Simulation summary

r2SCAN gives tetragonal PbBa4O5 [I4] ((001) in-plane biaxial strain of +3%) a strain perpendicular to the (001) plane of -2.031 %.
r2SCAN predicts that tetragonal ZnCdMg2O4 [I-42m] ((001) in-plane biaxial strain of +1.6%) has a strain perpendicular to the (001) plane of -2.693 %.
r2SCAN predicts that tetragonal Li4Rb2KCsTe4 [I4mm] ((001) in-plane biaxial strain of +1.5%) has a strain perpendicular to the (001) plane of -1.327 %.
r2SCAN gives tetragonal InBa2O3F [P4/nmm] ((001) in-plane biaxial strain of -1%) a strain perpendicular to the (001) plane of 0.985 %.
r2SCAN predicts that tetragonal Mg5SeTe4 [I-4m2] ((001) in-plane biaxial strain of -2%) has a strain perpendicular to the (001) plane of 2.676 %.
r2SCAN gives ThSi2-type yttrium disilicide ((001) in-plane biaxial strain of +1.5%) a strain perpendicular to the (001) plane of -2.361 %.
r2SCAN gives chalcopyrite zinc germanium arsenide [I-42d] ((001) in-plane biaxial strain of +2.4%) a strain perpendicular to the (001) plane of -2.232 %.
HSE06 predicts that Be2SnGeP4 [I-4] (-0.5% biaxial strain in the (001) plane) has a strain perpendicular to the (001) plane of 0.361 %.
r2SCAN predicts that tetragonal K3CsH4 [I4/mmm] ((001) in-plane biaxial strain of +0.8%) has a strain perpendicular to the (001) plane of -0.250 %.
r2SCAN gives tetragonal GaInBa6O10 [I-42m] ((001) in-plane biaxial strain of +3%) a strain perpendicular to the (001) plane of -2.591 %.
r2SCAN predicts that SnGe4C [I-4m2] (+0.75% biaxial strain in the (001) plane) has a strain perpendicular to the (001) plane of -0.584 %.
r2SCAN predicts that AlBP2 [P-4m2] (-0.5% biaxial strain in the (001) plane) has a strain perpendicular to the (001) plane of 0.291 %.
r2SCAN predicts that tetragonal K2RbH2F [I4/mmm] ((001) in-plane biaxial strain of +0.75%) has a strain perpendicular to the (001) plane of -0.271 %.
r2SCAN predicts that tetragonal RuCr4 [I4/m] ((001) in-plane biaxial strain of -1%) has a strain perpendicular to the (001) plane of 0.790 %.
r2SCAN gives KGaSnS4 [I-4] (-1.5% biaxial strain in the (001) plane) a strain perpendicular to the (001) plane of 1.805 %.
r2SCAN predicts that tetragonal ZrY2P3 [I4/mmm] ((001) in-plane biaxial strain of +0.5%) has a strain perpendicular to the (001) plane of -0.127 %.
r2SCAN gives Zr2Ti2GeSi [P4mm] (+2% biaxial strain in the (001) plane) a strain perpendicular to the (001) plane of -1.083 %.
r2SCAN gives AgZnPO4 [I-4] (-1.6% biaxial strain in the (001) plane) a strain perpendicular to the (001) plane of 2.624 %.
r2SCAN predicts that tetragonal Ga2MgSiN4 [I-42m] ((001) in-plane biaxial strain of +3%) has a strain perpendicular to the (001) plane of -3.991 %.
r2SCAN gives tetragonal CdMgSe2 [P-4m2] ((001) in-plane biaxial strain of -2.4%) a strain perpendicular to the (001) plane of 3.369 %.
r2SCAN gives tetragonal PdLa2Mg2 [I4/mmm] ((001) in-plane biaxial strain of -1.5%) a strain perpendicular to the (001) plane of 1.497 %.
r2SCAN gives tetragonal Cu2PS4 [I-42m] ((001) in-plane biaxial strain of -1.2%) a strain perpendicular to the (001) plane of 1.785 %.
HSE06 gives tetragonal AlSc2N3 [I4/mmm] ((001) in-plane biaxial strain of +2%) a strain perpendicular to the (001) plane of -1.279 %.
r2SCAN gives tetragonal PbZnP2 [I-42d] ((001) in-plane biaxial strain of +3%) a strain perpendicular to the (001) plane of -2.946 %.
r2SCAN gives anti-ThCr2Si2-type BiLa2O2 ((001) in-plane biaxial strain of -1.6%) a strain perpendicular to the (001) plane of 1.238 %.
r2SCAN predicts that tetragonal SiS2 [I-42d] (-0.8% biaxial strain in the (001) plane) has a strain perpendicular to the (001) plane of 0.829 %.
r2SCAN predicts that tetragonal CuZn2 [P4/nmm] ((001) in-plane biaxial strain of -3.6%) has a strain perpendicular to the (001) plane of 6.750 %.
r2SCAN predicts that tetragonal SnMoW [I4/mmm] ((001) in-plane biaxial strain of +0.5%) has a strain perpendicular to the (001) plane of -0.370 %.
r2SCAN predicts that tetragonal PbLaO2Br [I4mm] ((001) in-plane biaxial strain of +2%) has a strain perpendicular to the (001) plane of -2.508 %.
rVV10 predicts that tetragonal SnGeO2 [P4mm] ((001) in-plane biaxial strain of -1.5%) has a strain perpendicular to the (001) plane of 1.149 %.
r2SCAN gives Rh2PdAuNi4Ge4 [I4mm] (+1.6% biaxial strain in the (001) plane) a strain perpendicular to the (001) plane of -1.448 %.
r2SCAN predicts that tetragonal SnGeO4 [I-4m2] ((001) in-plane biaxial strain of -0.8%) has a strain perpendicular to the (001) plane of 0.880 %.